zinc-blende GaAs in F-43m, O on As's site next to a vacancy of Ga, charge 0, spin 1, about Cs symmetry, nucleus: As with 4 Ga at 2.45 to 2.48 Å, 4.13 Å from the atom with the most spin, mean of 2 alike
functional: DD-PBE0 on HSE06 geometries
⁷⁵As nuclear quadrupole coupling constant: 14.2 MHz
atomic spin population (Voronoi partitioning): 0.039 electrons